[DFT-PBEsol] TaCs₂OCl₅ [I4mm], neutral Vac_O, supercell size: 36 atoms, reference: pure elements: formation energy E_f = 5.42 eV
[OFR2] Si₄C [Imm2], neutral Vac_Si (site 5 of 5), 30-atom cell, C-rich growth conditions (remark: doubtful: it includes the strain energy of another functional's geometry): formation energy E_f = 2.65 eV
[WC] La₄SbTe₇ [P-4m2], neutral Vac_Te (site 3 of 5), supercell size: 24 atoms, reference: pure elements (remark: doubtful: it includes the strain energy of another functional's geometry): formation energy E_f = 0.69 eV
[PET-OMat-S (machine-learned potential)] Zr2PdCu3In2 [P-4m2], neutral Zr-on-In antisite, 32-atom cell, from the pure elements: formation energy E_f = 0.94 eV
[DFT-PBEsol] MgCaP [I4/mmm], neutral Vac_Mg, supercell size: 30 atoms, reference: pure elements: formation energy E_f = 0.83 eV
[DFT (LDA)] Ta₃TiMg₃N₈ [R-3m], neutral Ta_Mg, supercell size: 30 atoms, reference: pure elements (remark: doubtful: it includes the strain energy of another functional's geometry): formation energy E_f = -0.99 eV
[DFT (r2SCAN)] In₂Au₄Sb [P2₁/m], neutral In_Sb, supercell size: 28 atoms, reference: pure elements: formation energy E_f = -0.44 eV
[DFT-PBEsol] AlFeO₄ [I4₁md], neutral Vac_Al, supercell size: 36 atoms, reference: pure elements (remark: not the ground state): formation energy E_f = 11.30 eV
[PBEsol+D3(BJ)] AlGa₂ [P4/mmm], neutral Ga_Al, 54-atom cell, Ga-rich growth conditions: formation energy E_f = 0.23 eV
[MACE-MPA-0 (machine-learned potential)] Ga₄PtRu₂ [I4/mmm], neutral Heᵢ, supercell size: 28 atoms, reference: pure elements: formation energy E_f = 0.43 eV
[DFT (r2SCAN)] TaHf₂Mg₃N₆ [C2/m], neutral Hf_Mg (site 1 of 2), supercell size: 36 atoms, reference: pure elements: formation energy E_f = -1.27 eV
[DFT-PBEsol] InSc₄Y₂N₇ [Imm2], neutral Vac_N (site 4 of 7), supercell size: 28 atoms, reference: pure elements: formation energy E_f = 3.60 eV